| Formula | System | Method | Hirshfeld charge on the Pt atom [e] | Hirshfeld charge on the O atom [e] | Hirshfeld spin population on the Pt atom | Hirshfeld spin population on the O atom |
|---|---|---|---|---|---|---|
| gaseous PtO⁺ | quartet, cation of: platinum monoxide | ωB97X-D3(BJ) | 0.96 | 0.04 | 1.67 | 1.33 |